MnCd2ZnO4 in P3m1 by GGA-PBEsol => formation energy -1.16 eV per atom
Al3 Eu2 Ir1 in P6₃/mmc by PBE+U => unit-cell edge length a 5.771 angstrom, unit-cell parameter c 8.803 angstrom
SnGe2O6 in C222 by GGA-PBE (remark: doubtful) => average distance from each atom to its closest neighbor 1.773 angstrom, average Ge-site bond length (4 nearest neighbors) 1.751 angstrom
GaAlN2 in R-3m, on the lattice of ScAlN2 by rev-vdW-DF2 => lowest Γ-point phonon frequency excluding acoustic modes (imaginary reported as negative) 115.4 cm-1
Cu1 Mn1 Te2 in P3̄m1 by GGA-PBE => net magnetization 1.00 μB per atom
ZnI2O6 in P21, -1.5% biaxial strain in the (001) plane by r2SCAN meta-GGA => longest O–neighbour distance in the first coordination sphere 2.112 angstrom, strain along the (001) plane normal 1.137 %
Cr1 La1 O6 Se1 in P3̄1c by PBE+U => V/N 12.9 Å3/atom
In5AlP6 in P-4m2, at 6 GPa by HSE06@PBE => calculated lowest direct band-gap energy E_dir 2.054 eV